Q: What does r2SCAN+rVV10 give for the SrO-terminated (001) surface of tetragonal SrTiO<sub>3</sub>, bare before adsorbing 2.5 HF per nm² (1.21 nm² surface cell)?
A: The number of cleaved back bonds in the supercell is 0.